compound  method  valence band lineup (film measured from the substrate) [eV]  conduction band lineup (film measured from the substrate) [eV]  lab value
C2/m ZnV2O6(10-1) on R-3m Al4C3(0001)  r²SCAN+rVV10 with HSE06 band edges  -2.68  -1.24  -
R3c BiFeO3(11-20)/Fm-3m CeO2(110) interface  r²SCAN+rVV10 with HSE06 band edges  0.807  0.710  -
Fd-3m Si(110) on Pm-3m LaAlO3(110), fit 2  r²SCAN+rVV10 with HSE06 band edges  4.24  0.488  the interface of Si with LaAlO3: valence band offset = 3.1 eV (Si's edge is the higher, film); the interface of Si with LaAlO3 (amorphous): conduction band offset = 1.8 eV (LaAlO3's edge is the higher, derived from valence band offset with 6.2 eV gap)
F-43m GaSb(100)/P4mm BaTiO3(100) interface  r²SCAN+rVV10 with HSE06 band edges  3.47  0.798  -
P-4m2 CdZnTe2(100) [zincblende (110)]/P6_3/mmc InGaO3(10-12) interface  r²SCAN+rVV10 with HSE06 band edges  3.02  1.25  -
F-43m ZnSe(110)/R-3m RbLuS2(10-14) interface  r²SCAN+rVV10 with HSE06 band edges  0.131  -0.760  -
P2_13 RuSi(100)/P6_3/mmc Na3P(10-11) interface  r²SCAN+rVV10 with HSE06 band edges  1.21  0.746  -
Immm LiC(011)/Fm-3m RbBr(100) interface, coincidence cell 2  r²SCAN+rVV10 with HSE06 band edges  0.750  0.0328  -
I4_1/amd Mg2NF(001)/F-43m GaAs(110) interface  r²SCAN+rVV10 with HSE06 band edges  -1.02  1.35  -
C2/m NiPS3(001)/P6_3mc ZnO(11-20) interface  r²SCAN+rVV10 with HSE06 band edges  -0.0816  0.390  -
Pna2_1 BiInO3(100)/P4_2/mnm SnO2(100) interface  r²SCAN+rVV10 with HSE06 band edges  1.34  2.33  -
Pnma Ca2Ge(001)/Pnma TlAgTe(100) interface  r²SCAN+rVV10 with HSE06 band edges  0.657  0.473  -